Calculated properties

formula  space group  case  method  remark  result  lab value
CsHgRbSn  Amm2  Va_Cs⁰ center, 32-site supercell  DFT-PBEsol  doubtful: the moment doesn't fit the electron count, so bands are partly filled on this k-mesh  computed maximum bandgap in the neighbourhood of the Fermi energy 0.252 eV; computed HOMO-LUMO gap 0.000 eV  -
In7P6As  Cm  -  DFT-HSE06  -  computed maximum bandgap in the neighbourhood of the Fermi energy 1.185 eV; computed HOMO-LUMO gap 1.185 eV  -
Cd₅Mg₂STe₆  Cm  Va_Te⁰ center (site 1 of 6), 28-site supercell  optB88-vdW  -  computed maximum bandgap in the neighbourhood of the Fermi energy 1.018 eV; computed HOMO-LUMO gap 1.018 eV  -
KRuTeO6  P312  neutral O vacancy, 27-atom cell  DFT-HSE06  not the ground state  computed maximum bandgap in the neighbourhood of the Fermi energy 1.935 eV; computed HOMO-LUMO gap 1.935 eV; total spin magnetic moment of the cell 5 Bohr magnetons; largest on-site spin moment 1.749 Bohr magnetons  -
TiSiO4  P63mc  -  DFT-HSE06  -  computed maximum bandgap in the neighbourhood of the Fermi energy 5.820 eV; computed HOMO-LUMO gap 5.820 eV  -
AgSe₂Y  P2₁2₁2₁  Hf_Y center, sublattice concentration 1/8  DFT-r2SCAN  -  computed maximum bandgap in the neighbourhood of the Fermi energy 1.282 eV; computed HOMO-LUMO gap 0.000 eV  -
As₅Ga₆Sb  P3m1  -  DFT-HSE06  -  computed maximum bandgap in the neighbourhood of the Fermi energy 0.399 eV; computed HOMO-LUMO gap 0.399 eV  -
S₂SeZn₃  P3m1  Va_Zn⁰ center (next to 4 S), 24-site supercell  DFT (LDA)  doubtful: the moment doesn't fit the electron count, so bands are partly filled on this k-mesh  computed maximum bandgap in the neighbourhood of the Fermi energy 1.563 eV; computed HOMO-LUMO gap 0.000 eV  -
AsIn₄P₂Sb  I4̄  -  DFT-HSE06  -  computed maximum bandgap in the neighbourhood of the Fermi energy 0.788 eV; computed HOMO-LUMO gap 0.788 eV  -
Cl₃FrTl  R3̄  Ga_Tl center (site 1 of 2), sublattice concentration 1/6  DFT-HSE06  -  computed maximum bandgap in the neighbourhood of the Fermi energy 2.342 eV; computed HOMO-LUMO gap 2.342 eV  -
rhombohedral lithium metaniobate  R3c  Cu_Li center, 12.5% Cu doping  HSEsol  -  computed maximum bandgap in the neighbourhood of the Fermi energy 2.945 eV; computed HOMO-LUMO gap 2.945 eV  undoped LiNbO3 (R3c): optical gap 3.68 eV (direct, stoichiometric composition)
Ga2MnWO8  Cmmm  -  DFT-PBEsol  -  computed maximum bandgap in the neighbourhood of the Fermi energy 0.369 eV; computed HOMO-LUMO gap 0.369 eV  -
SrSnSeTe  Pmm2  neutral Sn-on-Sr antisite, 32-atom cell  MS1  -  computed maximum bandgap in the neighbourhood of the Fermi energy 0.407 eV; computed HOMO-LUMO gap 0.407 eV  -
AsCaMg₂P  P3m1  P_As⁰ center, 45-site supercell  DFT-HSE06  -  computed maximum bandgap in the neighbourhood of the Fermi energy 2.037 eV; computed HOMO-LUMO gap 2.037 eV  -
ClFRb  I4/mmm  Fᵢ⁰ center, 30-site supercell  B1WC  -  computed maximum bandgap in the neighbourhood of the Fermi energy 3.529 eV; computed HOMO-LUMO gap 0.883 eV; total spin magnetic moment of the cell 1 Bohr magnetons; largest on-site spin moment 0.538 Bohr magnetons  -
GeKNaO₃  Pna2₁  -  PBE0  -  computed maximum bandgap in the neighbourhood of the Fermi energy 5.755 eV; computed HOMO-LUMO gap 5.755 eV  -